Computed values

A rhodium atom occupying a silicon lattice site in ditantalum silicide [I4/mcm] (1/8 substitution) was studied in MACE-MPA-0 (machine-learned potential), where its energy of substitution equals 0.63 eV. A rhenium atom occupying a molybdenum lattice site in MoSiTi [Pnma] (1/8 substitution) was studied in r²SCAN, where its energy of substitution equals 0.01 eV.